Compound; Space group; Theory; Remark; Top optical phonon [cm-1]
In2TeS4; I4/m; r2SCAN+rVV10; without LO-TO splitting; 359